Computed values

- Ta₃NiSi₄ (space group Pm), As_{Si} (next to 2 Ni, 3 Si and 4 Ta), 6.25% As-doped: GGA-PBEsol lattice parameter a 4.901 angstrom, unit cell dimension b 3.788 angstrom, c-axis length 6.353 angstrom, average distance from the impurity site to the 9 nearest atoms 2.589 angstrom, ΔV_atom/V_atom 0.707 %
- Mo4S3Te5 (space group P3m1): rev-vdW-DF2 lattice parameter a 3.393 angstrom, c-axis length 26.68 angstrom
- zinc-blende GaP (space group F-43m): r²SCAN lattice parameter a 5.452 angstrom [observed: a = 5.45 Å (zincblende, table headed low temperature)]
- zircon-type thorium germanate, Ta_{Th}, substituted fraction x = 1/6: r²SCAN lattice parameter a 7.191 angstrom, c-axis length 6.469 angstrom, average distance from the impurity site to the 8 nearest atoms 2.242 angstrom, ΔV_atom/V_atom -3.160 %
- ordered Hg₀.₈Zn₀.₂Se (space group R3m), Ga_{Hg} (site 1 of 4), 25% Ga-doped: GGA-PBEsol lattice parameter a 4.266 angstrom, c-axis length 51.68 angstrom, average distance from the impurity site to the 4 nearest atoms 2.534 angstrom, ΔV_atom/V_atom -1.795 %
- LiGe₂N₃ (space group Cmc2₁), Sb_{Ge}, substituted fraction x = 1/12: r²SCAN lattice parameter a 9.614 angstrom, unit cell dimension b 5.549 angstrom, c-axis length 5.113 angstrom, average distance from the impurity site to the 4 nearest atoms 2.077 angstrom, ΔV_atom/V_atom 2.731 %
- SnGe₂Te₃ (space group Cm): GGA-PBE lattice parameter a 7.766 angstrom, unit cell dimension b 4.312 angstrom, c-axis length 10.65 angstrom
- MnInAl (space group Fmmm), Ge_{Al}, 12.5% Ge-doped: GGA-PBEsol lattice parameter a 5.502 angstrom, unit cell dimension b 8.390 angstrom, c-axis length 9.164 angstrom, average distance from the impurity site to the 10 nearest atoms 2.808 angstrom, ΔV_atom/V_atom -0.605 %